HSE06 hybrid DFT predicts that a substitutional osmium impurity at the gallium site in hexagonal gallium(III) nitride (charge 0, spin 1/2, about Cs symmetry, nucleus: Ga with 4 N at 1.95 to 1.96 Å, 3.21 Å from the atom with the most spin) (remark: the isotropic part lacks core polarization) has a Fermi contact term for ⁶⁹Ga of 74.9 MHz and an axial hyperfine coupling constant b of ⁶⁹Ga (with A∥ = a + 2b) of 2.73 MHz. r2SCAN on HSE06 geometries gives a substitutional sulfur impurity at the phosphorus site next to a missing gallium atom in zincblende gallium(III) phosphide (charge -1, spin 1/2, about Cs symmetry, nucleus: Ga with 4 P at 2.37 to 2.41 Å, 2.37 Å from the atom with the most spin, mean of 2 alike) (remark: the isotropic part lacks core polarization; in a test radical the isotropic part was over 25% off the all-electron value) a Fermi contact term for ⁶⁹Ga of 21.7 MHz and an axial hyperfine coupling constant b of ⁶⁹Ga (with A∥ = a + 2b) of 7.83 MHz. DD-PBE0 on HSE06 geometries gives a substitutional iron impurity at the gallium site in β-gallium(III) oxide (space group C2/m) (charge -1, spin 2, on the Ga site with 6 O at a mean 2.00 Å, about Cs symmetry, nucleus: Ga with 6 O at 1.95 to 2.10 Å, 3.11 Å from the atom with the most spin, mean of 2 alike) (remark: the isotropic part lacks core polarization) a Fermi contact term for ⁶⁹Ga of 2.76 MHz and an axial hyperfine coupling constant b of ⁶⁹Ga (with A∥ = a + 2b) of 0.60 MHz. DD-PBE0 on HSE06 geometries predicts that S on As's site next to a vacancy of Ga in zinc-blende GaAs (space group F-43m) (charge 0, spin 1, about Cs symmetry, nucleus: Ga with 4 As at 2.44 to 2.47 Å, 2.44 Å from the atom with the most spin, mean of 2 alike) (remark: the ground state is unsure; the isotropic part lacks core polarization) has a Fermi contact term for ⁶⁹Ga of -18.2 MHz and an axial hyperfine coupling constant b of ⁶⁹Ga (with A∥ = a + 2b) of 1.86 MHz.